crystal	symmetry	case	functional	remark	result
D019 TiCo3(10-10) surface	-	thickness t = 8.7 Å	BEEF-vdW	doubtful	total magnetic moment per atom 0.71 μ_B/atom
TaWNb2Co6Al6	No. 107	-	PET-OMat-S (machine-learned potential)	-	G_VRH 62.13 GPa; E_VRH 164.4 GPa; frequency of the highest optical mode at Γ in the computed cell 373.2 cm⁻¹; mixing enthalpy with respect to P4mm TaNbCo3Al3 and P4mm WNbCo3Al3 1.434 meV atom⁻¹; polycrystalline Poisson's ratio ν (Hill average) 0.323; polycrystalline P-wave velocity 5.478 km s⁻¹